{"formula": "PdPtCd4Zn2", "sg": "Pmm2", "xc": "r²SCAN+rVV10", "density of states within about 0.4 eV of the Fermi level [states/eV per atom]": 0.331}
{"formula": "Mo1 Nb1 S8 W2", "sg": "P-6m2, #187", "xc": "PBE", "density of states within about 0.4 eV of the Fermi level [states/eV per atom]": 0.188}
{"formula": "B6 Co1 Fe2 Ni3", "sg": "Amm2, #38", "xc": "r²SCAN", "density of states within about 0.4 eV of the Fermi level [states/eV per atom]": 0.313, "spin polarisation near the Fermi level [%]": -2.55, "largest spin moment on one atom [μB]": 1.647}
{"formula": "TaWS4", "sg": "P-6m2", "case": "neutral W-on-Ta antisite, 24-atom cell", "xc": "rVV10", "density of states within about 0.4 eV of the Fermi level [states/eV per atom]": 0.273}
{"formula": "HfTi3Si8", "sg": "C2", "case": "As substituting for Si (next to 2 Si and 4 Ti), 1 in 24", "xc": "MS2", "density of states within about 0.4 eV of the Fermi level [states/eV per atom]": 0.318}
{"formula": "Cr1 Mo3 N4", "sg": "P-3m1, #164", "xc": "PBEsol", "density of states within about 0.4 eV of the Fermi level [states/eV per atom]": 0.503}
{"formula": "trichromium silicide (Cr₃Si)", "sg": "Pm-3n, #223", "case": "neutral Vac_Si defect, 32-site supercell", "xc": "LDA", "density of states within about 0.4 eV of the Fermi level [states/eV per atom]": 0.683}
{"formula": "α-titanium", "sg": "P6₃/mmc, #194", "case": "Ta_Ti defect, 1-in-36 replacement", "xc": "r²SCAN", "remark": "doubtful: the average over energy may be far from the value at the Fermi level itself, and can even change the other way", "density of states within about 0.4 eV of the Fermi level [states/eV per atom]": 1.089}
{"formula": "ordered Si₀.₅Ge₀.₄Sn₀.₁", "sg": "R3m, #160", "case": "Sb_Ge defect (next to 4 Si), 25% Sb-doped", "xc": "AM05", "density of states within about 0.4 eV of the Fermi level [states/eV per atom]": 0.351}
{"formula": "Cu2 La1 Sn2", "sg": "P4/nmm, #129", "xc": "PBEsol", "density of states within about 0.4 eV of the Fermi level [states/eV per atom]": 0.357}
{"formula": "Pt", "sg": "Fm-3m", "case": "neutral Pt vacancy, 27-atom cell", "xc": "PW91", "density of states within about 0.4 eV of the Fermi level [states/eV per atom]": 1.470}
{"formula": "Cu1 Ga8 Y2", "sg": "Cmmm, #65", "case": "Ge_Ga defect (site 2 of 3), 1-in-24 replacement", "xc": "r²SCAN", "density of states within about 0.4 eV of the Fermi level [states/eV per atom]": 0.333}